Formula & Space group & Case & Functional & Remark & Result \\
\hline
silicon & Fd-3m, no. 227 & lead replacing silicon at the Shockley partial of 90° character, Burgers vector 1/6⟨112⟩, line along ⟨110⟩, glide plane (111), core structure: glide set, with the double-period reconstruction, one defect per 15.4 Å of line & DFT-r2SCAN & this method missed its lab check & binding energy to the dislocation (positive if they attract, charge 0) 0.62 eV \\
Rh & Fm-3m & Pd on Rh's site at the 1/2⟨110⟩ edge dislocation, Burgers vector 1/2⟨110⟩, line along ⟨112⟩, glide plane (111), one defect per 9.3 Å of line & RPBE on PBEsol geometries & the same calculation in r2SCAN missed its lab check in other metals & binding energy to the dislocation (positive if they attract) 0.24 eV \\
Ge & Fd-3m & interstitial Cu at the Lomer edge dislocation, Burgers vector 1/2⟨110⟩, line along ⟨110⟩, glide plane (001), core structure: 5/7 ring, one defect per 16.1 Å of line & DFT-r2SCAN & this method missed its lab check in Si; the clean dislocation would itself be charged; the crystal between the cell's cores is strongly sheared & binding energy to the dislocation (positive if they attract, charge +1) 0.42 eV \\
W & Im-3m & Pd on W's site at the 1/2⟨111⟩ screw dislocation, Burgers vector 1/2⟨111⟩, line along ⟨111⟩, one defect per 8.2 Å of line & RPBE on PBEsol geometries & the same calculation in r2SCAN missed its lab check & binding energy to the dislocation (positive if they attract) 1.14 eV \\
Cu & Fm-3m & Ir on Cu's site at the 1/2⟨110⟩ edge dislocation, Burgers vector 1/2⟨110⟩, line along ⟨112⟩, glide plane (111), one defect per 8.7 Å of line & RPBE on PBEsol geometries & the same calculation in r2SCAN missed its lab check & binding energy to the dislocation (positive if they attract) -0.01 eV \\
silicon carbide & P6_3mc, no. 186 & S substituting for C at the Si-core basal-plane 90° Shockley partial, 4H polytype, Burgers vector 1/3⟨1-100⟩, line along ⟨11-20⟩, glide plane (0001), core structure: glide set, with the double-period reconstruction, one defect per 12.3 Å of line & HSE06 on r2SCAN geometries & the same calculation in r2SCAN missed its lab check in Si & binding energy to the dislocation (positive if they attract, charge +2) 1.28 eV; binding energy to the dislocation (positive if they attract, charge +1) 1.33 eV; binding energy to the dislocation (positive if they attract, charge 0) 1.59 eV \\
ruthenium & P6_3/mmc, no. 194 & Mn_Ru at an edge ⟨a⟩ dislocation with a prismatic glide plane, 1/3⟨11-20⟩(1-100) slip system, line direction ξ = [0001], 1 defect per 8.5 Å of line length & RPBE on PBEsol geometries & the same calculation in r2SCAN missed its lab check in other metals & binding energy to the dislocation (positive if they attract) 0.43 eV \\
iridium & Fm-3m, no. 225 & C interstitial at the 60° 1/2⟨110⟩ dislocation, Burgers vector b = 1/2⟨110⟩, ξ = ⟨110⟩, glide on (111), linear defect density of 1 per 8.1 Å & RPBE on PBEsol geometries & the same calculation in r2SCAN missed its lab check in other metals & binding energy to the dislocation (positive if they attract) 1.36 eV \\
GaAs & F-43m & O on As's site at the As core of the 90° Shockley partial, Burgers vector 1/6⟨112⟩, line along ⟨110⟩, glide plane (111), core structure: glide set, with the double-period reconstruction, one defect per 16.0 Å of line & dielectric-dependent r2SCAN hybrid on r2SCAN geometries & the same calculation in r2SCAN missed its lab check in Si; includes the potential of a charged line, which depends on the cell & binding energy to the dislocation (positive if they attract, Fermi level at mid-gap, charge -1 at the core and +1 in the bulk) 2.13 eV \\
molybdenum & Im-3m, no. 229 & chromium replacing molybdenum at the pure edge (1/2)⟨111⟩ dislocation, Burgers vector b = 1/2⟨111⟩, ξ = ⟨112⟩, glide on (110), linear defect density of 1 per 7.7 Å & DFT-PBEsol & the same calculation in r2SCAN missed its lab check in other metals & binding energy to the dislocation (positive if they attract) 0.72 eV \\
platinum & Fm-3m, no. 225 & substitutional Ti on the Pt site at the 1/2⟨110⟩ 60° dislocation, Burgers vector b = 1/2⟨110⟩, ξ = ⟨110⟩, glide on (111), linear defect density of 1 per 8.3 Å & RPBE on PBEsol geometries & the same calculation in r2SCAN missed its lab check in other metals; only the best place tried, as it's hardly bound or is repelled & binding energy to the dislocation (positive if they attract) -0.02 eV \\
GaN & P63mc & H on N's site at the perfect basal screw dislocation, Burgers vector 1/3⟨11-20⟩, line along ⟨11-20⟩, core structure: shuffle set, in the middle of a six-membered ring, one defect per 12.7 Å of line & HSE06 on r2SCAN geometries & the same calculation in r2SCAN missed its lab check in Si & binding energy to the dislocation (positive if they attract, charge +2) 1.77 eV; binding energy to the dislocation (positive if they attract, charge 0) 2.78 eV \\
aluminum & Fm-3m, no. 225 & platinum replacing aluminum at the pure edge (1/2)⟨110⟩ dislocation, Burgers vector b = 1/2⟨110⟩, ξ = ⟨112⟩, glide on (111), linear defect density of 1 per 9.8 Å & DFT-PBEsol & the same calculation in r2SCAN missed its lab check & binding energy to the dislocation (positive if they attract) 0.26 eV \\
indium phosphide & F-43m, no. 216 & Ge substituting for P at the P core of a 30° Shockley partial, Burgers vector 1/6⟨112⟩, line along ⟨110⟩, glide plane (111), core structure: glide set, with its core atoms paired along the line, one defect per 16.7 Å of line & HSE06 on r2SCAN geometries & the same calculation in r2SCAN missed its lab check in Si; includes the potential of a charged line, which depends on the cell & binding energy to the dislocation (positive if they attract, Fermi level 0.55 eV above the valence band) 0.65 eV; binding energy to the dislocation (positive if they attract, Fermi level 1.29 eV above the valence band) 0.65 eV \\